Computed values

Formula & Symmetry & Case & Method & Remark & Surface formation energy [J m-2] \\
\hline
Mn1 Na2 O8 Sr1 V2(201) surface & P21/c & - & r2SCAN+U & - & 0.76 \\
La1 O1 S1(111) surface & Cmce & - & r²SCAN & - & 0.81 \\
chalcopyrite lithium indium telluride(100) surface & - & - & r2SCAN+rVV10 & perhaps lowered by a distortion & 0.52 \\
La1 N2 Nb1(014) surface & Pnma & - & r²SCAN & - & 1.55 \\
Al1 Ru2 Y2(112) surface & Immm & - & r²SCAN & - & 1.42 \\
Y3AlC & Pm-3m & (100) surface & r2SCAN+rVV10 & - & 1.36 \\
Co13 Fe4 Nd2(01-12) surface & R3m & - & r²SCAN & - & 2.05 \\
lead hexafluorozirconate(201) surface & Cmme & - & r²SCAN & - & 0.39 \\
Sr2CaTeO6 & P21/c & (111) surface & r²SCAN & - & 1.32 \\
Al7 In1 La8 O24(210) surface & Pm-3m & - & r²SCAN & may be polar & 1.73 \\
C2 F1 N1 O1 S1(301) surface & Pca21 & - & r2SCAN+rVV10 & - & 0.14 \\
Au3 Mg2(105) surface & I4/mmm & - & r²SCAN & - & 1.04 \\
Ni3 Ta4(10-13) surface & P6/mmm & ISPIN = 1 & r²SCAN & - & 2.64 \\
Co1 Mg1 O1 S1(21-30) surface & P63mc & - & r2SCAN+rVV10 & - & 0.94 \\
Ni1 Sm1 Zn2(170) surface & Cmcm & ISPIN = 1 & r²SCAN & - & 1.28 \\
O8 Sn3 Ti1(010) surface & Immm & - & r²SCAN & - & 1.21 \\